At the DFT-HSE06 level, Al4OsNiB4 (P4/m) (remark: doubtful: it includes the strain energy of another functional's geometry) shows a mixing energy relative to NiAl2B2 and OsAl2B2 in the P4/mbm structure of -1.715 meV/atom.